Simulation summary

PBEsol+DMFT predicts that a Sn-on-In substitution in tetragonal InPd6Mo (P4/mmm) (substitution level 1/4) has a largest lasting moment of a d shell in the paramagnet of 0.954 μB and a largest instantaneous moment of a d shell of 2.058 μB.